Computed values

When [Cr(C$_2$H$_3$N$_3$)$_2$(H$_2$O)$_4$]³⁺ in aqueous solution (octahedral, quartet, ligand bound by 2 ring N, protonated at ring N ×2; ligand, in any protonation state: 1,2,4-triazole) is calculated with B3LYP-D4/C-PCM with 12 explicit outer waters, the avg. d(Cr–N_ring) is 2.042 Å, the average Cr–OH₂ bond length is 1.998 Å, the number of hydrogen bonds donated to outer-sphere water molecules is 9 and the H-bond count with outer waters (solute as acceptor) is 1.